compound  case  functional  remark  Gibbs energy of the reactant complex relative to the separated reactants (25 °C) [kJ/mol]  Gibbs energy of the first transition state relative to the separated reactants (Si-O forms and H transfer, 25 °C) [kJ/mol]  Gibbs energy of the first intermediate relative to the separated reactants (adduct, 25 °C) [kJ/mol]  Gibbs energy of the second transition state relative to the separated reactants (H transfer, 25 °C) [kJ/mol]  Gibbs energy of the second intermediate relative to the separated reactants (adduct, 25 °C) [kJ/mol]  Gibbs energy of the third intermediate relative to the separated reactants (adduct, 25 °C) [kJ/mol]
OH⁻-mediated Si–N bond breaking in the Si(NH2)2F-NH2 cluster model of silicon nitride in water  3 further explicit waters, etchant at 1 mol/L, associative path  ωB97M-V/C-PCM//B3LYP-D4  this method missed its lab check  34.2  69.7  0.8  18.2  0.0  -0.7